hybrid DFT (HSE06) gives a Si substitutional on Se in 2H-tungsten diselenide a nearest-neighbour Si–W distance, charge state 0 of 2.39 Å and a displacement of Si from the lattice site in charge state 0 of 0.29 Å.